DFT results

Sn adatom on free-standing O-doped 1H-WS2 monolayer (one upper-face S replaced by O), TS for passing through the sheet / r2SCAN+rVV10 / deformation energy, E_def, of the 2D sheet 8.64 eV
single V atom on a freestanding hexagonal-phase SiO2 bilayer, pristine, TS for passing through the sheet / r2SCAN+rVV10 / deformation energy, E_def, of the 2D sheet 0.28 eV